hcp Ag (P63/mmc), +3% biaxial strain in the (0001) plane, other dimensions held; PET-OMat-S (machine-learned potential); strain energy per atom 17.36 meV/atom; mean in-plane normal stress in the tension-positive convention 4.700 GPa
SrPbTi2O6 (Pmm2), +1.6% biaxial strain in the (100) plane; DFT (PBEsol); strain energy per atom 3.606 meV/atom; mean in-plane normal stress in the tension-positive convention 3.082 GPa
InSbNi2O6 (R3), -2% biaxial strain parallel to (0001); PET-OMat-S+D3(BJ) (machine-learned potential); strain energy per atom 8.722 meV/atom; mean in-plane normal stress in the tension-positive convention -6.389 GPa
D019 AlTi3, -2.25% biaxial strain parallel to (0001); DFT (PBEsol); strain energy per atom 14.37 meV/atom; mean in-plane normal stress in the tension-positive convention -6.337 GPa
MoZrN2 (R-3m), +0.75% biaxial strain parallel to (0001); PET-MAD-S 1.6 (machine-learned potential); strain energy per atom 1.306 meV/atom; mean in-plane normal stress in the tension-positive convention 2.577 GPa
GeSi3C4 (Cm), +3% shear strain between [001] and [010]; AM05; strain energy per atom 5.550 meV/atom; shear stress σs 5.505 GPa
Co3IrSi4 (R3), +2% [0001] uniaxial strain, lateral dimensions fixed; r2SCAN meta-GGA; strain energy per atom 5.837 meV/atom; longitudinal stress in uniaxial tension (+) or compression (−) 8.048 GPa
Sb2S3 (C2/m), +3% biaxial strain parallel to (001); PBE+D3(BJ); strain energy per atom 8.659 meV/atom; mean in-plane normal stress in the tension-positive convention 1.839 GPa
NiBrI (R3m), +1.5% biaxial strain parallel to (0001); MACE-MPA-0+D3(BJ) (machine-learned potential); strain energy per atom 3.225 meV/atom; mean in-plane normal stress in the tension-positive convention 1.277 GPa
filled skutterudite Fe4LaP12, +1.5% biaxial strain parallel to (001); DFT-LDA; strain energy per atom 7.588 meV/atom; mean in-plane normal stress in the tension-positive convention 5.777 GPa
RuGe (Pm-3m), -1.2% uniaxial strain along [001]; DFT-LDA; strain energy per atom 2.448 meV/atom; longitudinal stress in uniaxial tension (+) or compression (−) -4.900 GPa
WCa2N2 (C2/m), ε_biax = +3% in the (100) plane, all other strains zero; SevenNet-0 (machine-learned potential); strain energy per atom 14.14 meV/atom; mean in-plane normal stress in the tension-positive convention 4.051 GPa